Formula & System & Functional & Remark & rms electron–impurity matrix element times supercell volume at momentum transfer 0.62 Å⁻¹, 1.21 eV from the band edge [eV Å³] \\
\hline
Ia-3 phase of In2O3 with aluminum incorporated at 3.12% of its indium sites (9.5×10²⁰ dopants per cm³) & neutral dopants periodically arranged on sites of symmetry -3 with 6-fold oxygen coordination, undoped lattice constants from r2SCAN, SOC omitted & HSE06 on r²SCAN geometries & not checked against measurements; another form is close in energy, and other methods may prefer it & 25 \\